DFT results

We ran B3LYP-D4/C-PCM with 12 explicit outer waters on [Ge(C2H3O2)2(OH)3]− in water (trigonal bipyramidal, singlet, ligand bound by 2 carboxyl O; ligand, in any protonation state: acetate) and found that its average bond distance between Ge and the carboxyl O of the ligand is 1.960 Å, its average germanium–hydroxide bond distance is 1.794 Å, its number of hydrogen bonds accepted from the solute by outer-shell water molecules is 2 and its number of solute–outer water hydrogen bonds with the solute as acceptor is 7.